[DFT-r2SCAN] Al3Sc (Pm-3m), dissolved Ir, rich limits set by the pure elements or spontaneous vacancies, ignoring other compounds (remark: this method missed its lab check): Q (V_Al mechanism, equilibrium, Al-rich, from the most stable site) = 3.51 eV, activation energy for Al-vacancy-mediated diffusion at equilibrium under Sc-rich conditions, referenced to the most stable site = 2.85 eV